With HSE, we obtain for an O vacancy with added F near the interface of SiO2 on the polar faces of 4H-SiC (0.9 Å from interface 1 on the amorphous SiO₂ side, Si-face (0001) 4H-SiC/SiO₂ interface) (remark: one site in one model; this method missed its lab check) a +1/0 trap level above the valence band edge of 4H-SiC of 2.77 eV. With r²SCAN, we obtain for an O vacancy near the interface of Al2O3 on 4H-SiC(0001) (4.3 Å into the amorphous Al2O3 from interface 2, the C face, (000-1), of 4H-SiC against Al2O3, at a site bonded to 3 Al) (remark: one site in one model; a metastable level in HSE06; the same calculation in HSE06 missed its lab check) a +1/0 trap level above the valence band edge of 4H-SiC of 1.14 eV.